Simulation summary

Formula, Symmetry, Functional, Remark, ΔE_f [eV atom⁻¹]
monoclinic SrTa2V2O11, Cm, r2SCAN meta-GGA, -, -3.0
Sc8C4S2TeSe, Imm2, DFT (PBEsol), -, -1.2
tetragonal Y8AsP3Sb4, I4/mmm, HSE06 hybrid DFT, -, -1.5
orthorhombic Ir3Pt4, Imm2, SevenNet-0 (machine-learned potential), -, 0.1
orthorhombic CoGaAl2, Cmcm, MACE-MPA-0 (machine-learned potential), -, -0.3
tetragonal TaWB, P4/mbm, HSE06 hybrid DFT, -, -0.5
tetragonal Pd6PbSb, P4/mmm, WC, doubtful: it includes the strain energy of another functional's geometry, -0.3
monoclinic Cd2Hg4S3Se3, Cm, WC, -, -0.4